Computed values

Compound & Symmetry & Theory & CIE 1976 lightness & a* & CIELAB b* (+ yellow, − blue) & C* \\
\hline
monoclinic PdPt$_{2}$Rh$_{8}$ & C2/m, No. 12 & r²SCAN & 92 & 0.00 & 3 & 3 \\
tetragonal CuMg$_{2}$Pd$_{2}$Zn$_{5}$ & P4/mbm, No. 127 & r²SCAN & 91 & -1 & 9 & 9 \\
Ca2Pd2As & Immm & r²SCAN & 76 & -2 & 9 & 10 \\
HfVRh4Zn2 & P4/mmm & r²SCAN & 76 & 2 & -6 & 7 \\
monoclinic CaRuSi$_{2}$ & P2$_{1}$/m, No. 11 & r²SCAN & 70 & 1 & -1 & 1 \\
MnIO2 & R-3m & r2SCAN+U & 73 & 0.00 & 34 & 34 \\
tetragonal Ca$_{2}$Ga$_{3}$GeIr$_{4}$ & P-4m2, No. 115 & r²SCAN & 82 & -1 & 3 & 3 \\
orthorhombic InLa & Cmcm, No. 63 & r²SCAN & 78 & -4 & 7 & 8 \\
monoclinic ordered Ta$_{0.5}$Nb$_{0.5}$O$_{2}$ & P2/c, No. 13 & r²SCAN & 62 & -3 & 12 & 12 \\
trigonal Nb$_{3}$Pt$_{2}$Ti$_{4}$ & P-3m1, No. 164 & r²SCAN & 86 & -1 & 3 & 3 \\
tetragonal P$_{2}$Ru$_{4}$Y & P4$_{2}$/mnm, No. 136 & r²SCAN & 82 & -1 & 4 & 4 \\
orthorhombic ordered Sr$_{0.5}$Ca$_{0.5}$Pt$_{5}$ & Pmmm, No. 47 & r²SCAN & 84 & -1 & 3 & 3 \\
tetragonal Cr$_{2}$P$_{2}$Sr & I4/mmm, No. 139 & r²SCAN & 65 & -4 & 4 & 6 \\
orthorhombic AlGaV & Cmmm, No. 65 & r²SCAN & 76 & 2 & -2 & 3 \\
hexagonal Al$_{12}$Cu$_{7}$Mg$_{2}$ & P-6, No. 174 & r²SCAN & 88 & 2 & -2 & 3 \\
orthorhombic Au$_{5}$Pd$_{6}$Ti & Cmmm, No. 65 & r²SCAN & 85 & 1 & 2 & 2 \\
Nb2NiPd & P4/mmm & r²SCAN & 82 & 4 & 8 & 9 \\
orthorhombic BaCu$_{5}$Ga$_{2}$ & Immm, No. 71 & r²SCAN & 87 & 3 & 13 & 13 \\
rhombohedral Ag$_{4}$GaMg$_{3}$ & R-3m, No. 166 & r²SCAN & 84 & 1 & -8 & 8 \\
Hf2CoCu & Fm-3m & r²SCAN & 74 & 4 & 5 & 7 \\
SnSbTeSe2 & P21/m & r2SCAN+rVV10 & 73 & 1 & -5 & 5 \\
Ni2In-type CoMnSi & P6$_{3}$/mmc, No. 194 & r²SCAN & 79 & -2 & 9 & 9 \\
tetragonal La$_{2}$P$_{3}$Rh$_{4}$Sc & P-4m2, No. 115 & r²SCAN & 72 & 2 & -4 & 5 \\
monoclinic HfSe$_{4}$Ta & P2/m, No. 10 & r2SCAN+rVV10 & 68 & 1 & 17 & 17 \\